First-principles data

The initial uptake of tetrakis(dimethylamido)molybdenum after the inhibitor aniline (100 Pa; a full layer wherever it stays) on clean TiN(100) vs. a-Al$_{2}$O$_{3}$ with 7.2 OH/nm² (P$_{prec}$ = 10 Pa) was studied in transition-state theory on r2SCAN+rVV10 (no better than guessing on published processes) (remark: this method missed its lab check on sticking probabilities; first steps on ideal surfaces, not a film's selectivity; one patch of a glass that a learned potential made; the limits are for a further step that takes 1 s or no time; the slab has a lower form; this approach missed its lab check on selectivity; uptake on TiN(100) is rough), where its lower limit of log10(uptake rate on TiN(100) / uptake rate on Al$_{2}$O$_{3}$) at 150 °C equals -54.1 and its upper limit of the common logarithm of the ratio of the uptake rate on the (100) surface of TiN to that on Al$_{2}$O$_{3}$ at 150 °C equals -52.7.